- LaLuO2 (space group R-3m, #166): SevenNet-l3i5 (machine-learned potential) bulk modulus B_0 111 GPa
- Ga3AlAs2Sb2 (space group P1), Si substituting for Ga (site 2 of 3), 1 in 12: r²SCAN energy of substitution 1.3 eV
- InNaGe2O6 pyroxene, F_i^{×}, 40-site supercell, all Δμ = 0 relative to the elemental phases: r²SCAN E_form 0.0 eV
- Rh5Sc6Ge (0 0 1) (space group Immm, #71), film 20.5 angstroms in thickness: r²SCAN surface energy σ 1.7 J/m²
- FeSi (1 1 0) (space group Pm-3m, #221), film 17.4 angstroms in thickness: r²SCAN WF 5.0 eV
- ScGe2BiSe5 (space group P3m1), Ag substituting for Ge (site 2 of 2), 1 in 8: HSE (remark: doubtful: it includes the strain energy of another functional's geometry) energy of substitution 0.0 eV
- VCo, (110) slab, ~10 Å thick, outermost Co replaced by Ru: HSE magnetic moment 0.9 μB/atom
- Ag5CuAu (space group P2/m): SCAN+rVV10 (remark: doubtful: it includes the strain energy of another functional's geometry) E_f 0.0 eV atom⁻¹